DFT results

Compound & Space group & Method & net magnetic moment μ [μB per atom] \\
\hline
Th$_{4}$As$_{3}$Se & Pmmm, orthorhombic & r2SCAN+rVV10 & 0.00 \\
Ni$_{16}$GeSi$_{15}$O$_{48}$ & P1, triclinic & r2SCAN+U & 0.00 \\